{"formula": "wurtzite SiGe", "xc": "PET-MAD-S 1.6 (machine-learned potential)", "Voigt–Reuss–Hill shear modulus [GPa]": 49.00, "VRH-averaged elastic modulus E [GPa]": 122.1, "energy difference ΔE with respect to the R3 phase [meV/atom]": -199.5, "Poisson's ratio (Voigt–Reuss–Hill average)": 0.246, "estimated Vickers hardness (empirical correlation) [GPa]": 7.400, "longitudinal sound velocity vl (polycrystalline) [km s⁻¹]": 6.104}
{"formula": "Tl5Te3", "sg": "No. 140", "case": "-2% equibiaxial strain in (100)", "xc": "rev-vdW-DF2", "density of states within about 0.4 eV of the Fermi energy [states/eV per atom]": 0.295}
{"formula": "ReMo2WS8", "sg": "No. 156", "xc": "PBE", "total magnetic moment per atom [μ_B/atom]": 0.0}
{"formula": "NaCuCr2F8", "sg": "Immm", "xc": "PET-OMat-S (machine-learned potential)", "K0 [GPa]": 52}